Calculated properties

Task: estimate the RPBE ΔSCF on r2SCAN+rVV10 geometries result for a C atom (in C4H11NSi; bonded to 3 H and C; 3.3 Å above the adsorbate-free surface's top heavy atom) of reacted SiH3(NEt2) (split into C4H11NSi (on O and Ru) and 2 × H (on Ru)) on Ru(0001), with a quarter layer of O in hcp hollows (2×2) (coverage 0.99 per nm²) (remark: its lab check passed, but had no case like this; other products may be lower; the hole is probably overscreened in this small cell).
Answer: C 1s core-level binding energy (CLBE, Fermi-level reference, aligned to one measured peak) 285.04 eV

Task: estimate the DFT (r2SCAN) result for Cl trapped at a vacancy of Al in Ni2Al3 in P-3m1 (the lowest of the inequivalent Al sites, Cl next to 3 Al and 1 Ni, host Ni displaced off the lattice sites, including the vacancy's formation, Cl taken from Cl2 gas, removed Al referred to the pure element) (remark: not checked against measurements).
Answer: solution energy without ZPE correction 2.66 eV and heat of solution with zero-point correction 2.68 eV

Task: estimate the LAK with a full core hole on r2SCAN geometries result for an O atom (neighbours In at 2.13 Å (which has 6 O), In at 2.27 Å (6 O), In at 2.28 Å (6 O), In at 2.35 Å (6 O)) in amorphous indium gallium zinc oxide with an atomic ratio of In:Ga:Zn = 4:1:1 (no defects, quench #5, broadening = 1 eV, energy calibrated to expt. ZnO peak) (remark: not checked against measurements; a learned potential made the glass).
Answer: O K-edge XANES peak height (absolute cross section, peak 1 of 2) 1.17 Mb and σ$_{peak}$ (O K-edge, 2nd of 2 peaks) 0.62 Mb

Task: estimate the r2SCAN+rVV10 result for a surface Zn atom (bonded to 3 O, and to O of the adsorbate; 1.2 Å below the adsorbate-free surface's top heavy atom) beside reacted iPrOH (split into C3H7O (on Zn) and H (on O)) on hydroxylated wurtzite ZnO(0001) (5.6 bridging OH/nm²) (surface coverage 0.92 nm⁻²) (remark: the slab has an unscreened polarization field; other products may be lower).
Answer: shortest Zn–O bond 1.99 Å, d$_{max}$(Zn–O) 2.02 Å and interatomic distance of the Zn-O bond (substrate to adsorbate) 1.96 Å

Task: estimate the r2SCAN with HSE06 band edges result for Co substituting for Ga (Co$_\text{Ga}$) in ordered Ga$_{0.75}$Al$_{0.25}$P in P$\bar{4}$3m, no. 215 (atomically ordered alloy) (remark: this method missed its lab check).
Answer: q$_{max}$ (stable charge states) 1 e

Q: What does r2SCAN+rVV10 give for a single Co adatom on Mo(110) with Sb in a quarter of its top layer (remark: not checked against measurements; the adatom is metastable, as it's lower once it enters or rearranges the surface; functionals disagree on its spin; the added element's arrangement is assumed)?
A: The hopping barrier along the easiest diffusion direction is 0.825 eV.

Task: estimate the LAK on r2SCAN geometries result for an O atom (bonded to 1 In and 2 Ga; 3.31 Å from the defect) at interstitial H (charge +1; as a hydroxyl; nearest metals Ga at 2.5 Å, In at 2.6 Å, Zn at 2.7 Å, In at 2.8 Å and Ga at 2.8 Å) in amorphous indium gallium zinc oxide with an atomic ratio of In:Ga:Zn = 2:3:1 (remark: such values missed their lab check; a learned potential made the glass; the sign means little, as η is near 1).
Answer: ¹⁷O quadrupolar coupling constant C_Q -5.10 MHz

Q: What does DFT (r2SCAN) give for a Zn atom (bonded to 4 O; 3.30 Å from the defect) at an O vacancy holding two H (charge +2; as one H on metal and a hydroxyl; the missing O was bonded to 1 In and 3 Zn; nearest metals Zn at 1.9 Å, Zn at 2.0 Å, In at 2.2 Å, Zn at 2.2 Å and Zn at 2.8 Å) in amorphous indium zinc oxide with an atomic In:Zn ratio of 1:2 (remark: such values missed their lab check; a learned potential made the glass)?
A: The ⁶⁷Zn quadrupole coupling constant (C_Q) is 20.5 MHz and the quadrupolar asymmetry parameter η$_Q$ is 0.23.

Q: What does r2SCAN on HSE06 geometries give for Te substituting for O (Te$_\text{O}$) in low quartz (silica) (charge +1, spin 1/2, about C1 symmetry, nucleus: Te with 2 Si at 2.45 to 2.47 Å, part of the defect and with the most spin) (remark: the isotropic part lacks core polarization; in a test radical the isotropic part was over 25% off the all-electron value)?
A: The isotropic hyperfine constant a$_{iso}$ of tellurium-125 is 697 MHz and the anisotropic ¹²⁵Te hyperfine constant b (A∥ = a + 2b) is -1012 MHz.

Task: estimate the harmonic transition-state theory on r2SCAN+rVV10//rev-vdW-DF2 result for the reaction Ir(MeCp)(cod)* → Ir(cod)* + (MeCp)* on Ir(111) precovered with 7.4 O per nm² (1.61 nm² cell, cod: 1,5-cyclooctadiene) (remark: the same calculation in rev-vdW-DF2 missed its lab check on clean surfaces' barriers; includes a transfer of charge that depends on the cell, and is probably overstated; DFT didn't follow the whole path; may be too fast, as any rise to the separated fragments isn't counted).
Answer: log10(k$_1$/s⁻¹), forward step, T = 200 °C -2.6, log10(k$_1$/s⁻¹), forward step, T = 300 °C 0.1 and log10(k$_1$/s⁻¹), forward step, T = 400 °C 2.0

Task: estimate the PBEsol on rescaled r2SCAN geometries result for the substitutional-interstitial Cu-O pair (Cu on the Al site) in Al (aluminum) in Fm$\bar{3}$m, no. 225 (108-site supercell, pair separation 3.33 Å, 2 common host neighbors, O coordinated by 4 Al) (remark: not checked against measurements; may not be converged with the k-mesh).
Answer: pair binding energy (positive when binding is favorable) 0.020 eV

Task: estimate the ωB97M-V//r2SCAN+rVV10 result for CoCp2 adsorbed on bare bixbyite Y2O3(111) (molecular adsorption, coverage 0.52 nm⁻²) (remark: not checked against measurements; partly dissociated, with a bond stretched by over 18%).
Answer: adsorption energy, defined as E(adsorbate/surface) − E(surface) − E(free adsorbate) -1.47 eV

Q: What does HSE06 ΔSCF on r2SCAN+rVV10 geometries give for a surface Al atom (bonded to 3 N and F; 1.8 Å below the adsorbate-free surface's top heavy atom; one of 2 alike) beside intact adsorbed MeOH on AlN (0001) face with adsorbed fluorine (F/top-layer Al atomic ratio = 0.75) (surface coverage 1.00 nm⁻²) (remark: its lab check passed, but had no case like this; the slab has an unscreened polarization field; the slab's own field lowers the top's lines by roughly 0.55 eV against the substrate's; a bond of the surface opens)?
A: The Al 2p3/2 BE shift from the substrate signal is 1.05 eV.

Q: What does PBEsol on HSE06 geometries give for Pd substituting for Ti (Pd$_\text{Ti}$) in rutile titanium dioxide (q = +1, S = 1/2, approximately C1 symmetry) (remark: a lower, rearranged state exists)?
A: The spin population summed over all O atoms is 0.95 electrons, the spin population summed over all Pd atoms is 0.13 electrons and the spin population summed over all Ti atoms is -0.08 electrons.

Q: What does DD-r2SCAN give for the Cl–As complex (Cl$_\text{i}$–As$_\text{Si}$) in diamond cubic silicon in Fd$\bar{3}$m, no. 227 (spin magnetic moments of 0 and 1 μB in charge states +2 and +1, respectively) (remark: one charge is never the lowest (negative U); the pair isn't bound at some charges; from an extrapolated curve; such barriers missed their lab check, and real ones can be far lower)?
A: The classical hole capture barrier at charge +1 from the configuration coordinate diagram is 0.06 eV.

Task: estimate the r2SCAN ΔSCF on HSE06 geometries result for a Si atom (bonded to 2 O at 1.64 to 1.66 Å, 1 N at 1.80 Å and 1 Si at 2.58 Å; 1.5 Å from the defect's centre; 2.6 Å into the amorphous SiO2 from the interface at the Si face (0001) of 4H-SiC) at an O vacancy (charge 0; 3.9 Å into the amorphous SiO2 from the interface at the Si face (0001) of 4H-SiC) in a stack of nitrided SiO2 on the polar faces of 4H-SiC (remark: atoms' shifts narrowly missed their lab check; one small model of the interface; the frozen core made Si's shifts 12% too large in test molecules; includes this model's interface dipole).
Answer: Si 2p binding energy shift with respect to the average in the interior of defect-free 4H-SiC 1.51 eV

Q: What does TASK on r2SCAN geometries give for Sn-doped InAs (F-43m, 5.6×10²⁰ cm⁻³, 3.12% of As sites substituted) (periodically repeated neutral impurity, at the pure host's r2SCAN+rVV10 lattice constants, SOC not included) (remark: not checked against measurements)?
A: The energy of the VBM above the Fermi level for the undoped host at the same hole concentration, assuming rigid bands is 0.188 eV and the DOS(E$_F$) of the pristine host under equivalent rigid-band hole doping is 4.5e+21 per eV per cm³.

Task: estimate the r2SCAN with semicore states result for an O atom (bonded to 2 In, 1 Ga and 1 Zn at 1.99 to 2.34 Å) in amorphous indium gallium zinc oxide with an atomic ratio of In:Ga:Zn = 3:1:1 (quenched structure 5, no defects) (remark: such values missed their lab check; a learned potential made the glass).
Answer: ¹⁷O quadrupolar coupling constant C_Q -2.07 MHz

Task: estimate the RPBE on r2SCAN+rVV10 geometries result for lone vanadium atom on a free-standing one-layer 1H-MoTe$_2$ membrane with one missing Te atom in the top face (remark: not checked against measurements; the top is a crossing of two electronic states; assumes that the spin changes freely; leaving the opening costs more).
Answer: E$_b$ for penetration through the sheet, from the most stable site 2.85 eV

Task: estimate the binary-encounter-Bethe (BEB) theory on G0W0 levels//ωB97X-D3(BJ) result for gaseous BClBr (name: bromochloroboron) (remark: not checked against measurements).
Answer: k$_{ion}$ (Maxwellian electrons, k$_{BT}$ = 2 eV) 2.8e-16 m³/s, k$_{ion}$ (Maxwellian electrons, k$_{BT}$ = 3 eV) 2.2e-15 m³/s, k$_{ion}$ (Maxwellian electrons, k$_{BT}$ = 5 eV) 1.4e-14 m³/s and k$_{ion}$ (Maxwellian electrons, k$_{BT}$ = 10 eV) 7e-14 m³/s

Task: estimate the DFT (r2SCAN) result for HfB2 in P6/mmm (AlB2-type structure, in tension along [2-1-10], other stresses relaxed) (remark: past the first instability in r2SCAN).
Answer: bond length d of the most stretched B–B pair at a tensile strain of 27.5% 2.219 Å, bond length d of the most stretched B–B pair at a tensile strain of 30% 2.253 Å and bond length d of the most stretched B–B pair at a tensile strain of 32.5% 2.288 Å

Task: estimate the r2SCAN+rVV10 result for the clean IrO$_2$(110) surface with an adsorbed W_4 cluster (lowest-energy isomer identified, without surface reaction) (remark: this method missed its lab check; may include a change of the surface itself; a larger cell may hold a lower, longer shape; rests on an intact structure that is metastable against reacting with the surface; the thin slab distorts).
Answer: island binding energy per atom with respect to well-separated adatoms (> 0 if bound) 0.29 eV, single-atom removal energy, referenced to an isolated adatom on the surface 0.34 eV, excess energy per atom relative to the bulk metal 1.19 eV, cluster binding energy per atom with respect to atoms in vacuum (> 0 if bound) 7.16 eV and binding energy relative to separate adsorbed clusters of 2 and 2 atoms (positive if bound) -0.61 eV

Q: What does RPBE on rescaled PBEsol geometries give for B-steps, running along a close-packed direction with triangular microfacets, on the (111) surface of Ni (nickel) in Fm$\bar{3}$m, no. 225 (non-reconstructed (331) vicinal slab, 1 ML step height, 5.0 Å terrace width) (remark: the same calculation in r2SCAN+rVV10 missed its lab check)?
A: The formation energy per step-edge period is 337 meV and the ledge energy per unit length is 134.0 meV/Å.

Q: What does rev-vdW-DF2 give for the reaction Rh(C2H4)2(acac)* + O* → Rh(C2H4)2* + CH3C(O)2CHC(CH3)O* on Rh(211) precovered with 7.9 O per nm² (1.78 nm² cell, acac: acetylacetonate) (remark: this method missed its lab check on clean surfaces' barriers; the barrier may be too high, as the path starts above the reactants' lowest state; only an estimate, as no saddle converged; it binds differently on the clean surface; the clean surface's cell may differ in width; the clean surface's value is doubtful)?
A: The TS energy shift, covered minus clean surface, gas-referenced is 4.32 eV.

Task: estimate the rev-vdW-DF2 result for the band of the O-H stretch of hydrogen-bonded OH bonded to two Al (one mode per cell) at the reacting site before the step Ru(chd)(CO)3 → Ru(chd)(CO)2* + CO (chd = 1,3-cyclohexadiene) on hydroxylated α-Al$_2$O$_3$(0001) surface with 15.3 bridging OH groups per nm² (cell area 1.4 nm²) (remark: such values missed their lab check in r2SCAN+rVV10).
Answer: ω$_{harm}$ 3429 cm⁻¹

Task: estimate the hybrid DFT (HSE06) result for Cd on Ga's site in β-Ga2O3 in C2/m (charge 0, spin 1/2, on the Ga site with 6 O at a mean 2.00 Å, about C1 symmetry, nucleus: O with 2 Ga at 1.80 to 1.81 Å and 1 Cd at 2.11 Å, 3.19 Å from the atom with the most spin).
Answer: ¹⁷O hyperfine coupling (A$_{xx}$ + A$_{yy}$ + A$_{zz}$)/3 -10.7 MHz, uniaxial hyperfine constant b of the oxygen-17 nucleus (A∥ = a + 2b) -8.24 MHz, ¹⁷O nuclear quadrupole coupling e²Qq/h 6.62 MHz, electric field gradient asymmetry parameter 0.19, N↑ − N↓ in the atom's Voronoi cell 0.045 electrons and s-projected spin magnetization within the atom's PAW sphere 0.002 electrons

Q: What does rev-vdW-DF2 on r2SCAN+rVV10 geometries give for the reaction Si-O + NH3 → Si-NH2 + H-O of one molecule with one Si-O bond in amorphous phase of Zn$_2$SiO$_4$ (at one 1.6 Å bond of the attacked SiO4 unit, selected for low transition-state energy, the leaving O bridging 1 Si and 1 Zn at an angle of 109°) (remark: barely checked against measurements; a learned potential made the glass; other bonds change too; probably about 0.2 eV too low, to judge by coupled cluster on molecules; the search is unsure in glasses with a metal; leaves out any barrier to the bond's final parting; includes a lasting rearrangement of the glass)?
A: The reaction barrier measured from the free molecule and the empty glass is 0.46 eV.

Task: estimate the PBEsol on HSE06 geometries result for Rh substituting for Si (Rh$_\text{Si}$) in β-silicon nitride in P6$_3$/m, no. 176 (charge 0, spin 1/2, about Cs symmetry, nucleus: Si with 4 N at 1.71 to 1.72 Å, 3.11 Å from the atom with the most spin) (remark: the isotropic part lacks core polarization).
Answer: Si-29 contact hyperfine constant -11.9 MHz and axial component b of the ²⁹Si hyperfine tensor (A∥ = a + 2b) -1.66 MHz

Task: estimate the r2SCAN+rVV10 result for the reaction Hf-O + NH3 → Hf-NH2 + H-O of one molecule with one Hf-O bond in amorphous phase of HfAl$_2$O$_5$ (scission of one 1.96 Å bond chosen for its low-energy product, with 6 O around the attacked hafnium and 2 Hf subtending 139° at the leaving oxygen) (remark: a learned potential made the glass; other bonds change too).
Answer: zero-point vibrational energy correction for the pre-reactive complex with respect to the separated molecule and glass 0.17 eV and ZPE(products) − ZPE(free reactant molecule) − ZPE(empty glass) 0.13 eV

Task: estimate the r2SCAN+rVV10 on rev-vdW-DF2 geometries result for an ordered monolayer of the amine C18H39N (R-NH2 → RNH2*, R = octadecyl) on Re(0001) (clean surface) (surface density 5.08 molecules per nm², 1 in each cell) (remark: not checked against measurements).
Answer: grafting energy per molecule from the vapour onto the ungrafted surface (favourable when negative) -2.39 eV and surface work function prior to functionalisation 5.16 eV

Task: estimate the LAK on r2SCAN geometries result for an O atom (bonded to 2 In and 1 Ga; 3.34 Å from the defect) at an O vacancy (charge +2; the missing O was bonded to 3 Ga; nearest metals Ga at 2.1 Å, Ga at 2.4 Å, Ga at 2.5 Å, In at 3.2 Å and Ga at 3.3 Å) in amorphous indium gallium oxide with an atomic In:Ga ratio of 1:2 (remark: such values missed their lab check; a learned potential made the glass).
Answer: ¹⁷O quadrupolar coupling constant C_Q 4.72 MHz

Task: estimate the optB86b-vdW on r2SCAN geometries result for La substituting for Si (La$_\text{Si}$) in CoSi$_2$ (cobalt disilicide) in Fm$\bar{3}$m, no. 225 (remark: not checked against measurements).
Answer: defect formation energy of dissolved La, chemical potentials fixed by bulk La and bulk Si 2.93 eV